First-principles data

SevenNet-0 (machine-learned potential) gives cubic Cu₆MoO₈ in Pm3̄ (uniaxial strain ε = -1.2% along [110]) a volume per atom of 11.3 Å³/atom.